Simulation summary

HSE06 predicts that three-coordinated Si defect (2 × N, 1 × O neighbors) near the interface of Si(001) with Si₂N₂O (within non-crystalline Si₂N₂O, 3.5 Å from interface no. 1) (remark: one site in one model; one charge is only metastable; this method missed its lab check) has a (0/-1) charge transition level above the VBM of amorphous Si₂N₂O of 2.98 eV and a CTL (0/-1) depth below the a-Si₂N₂O CBM of 2.03 eV.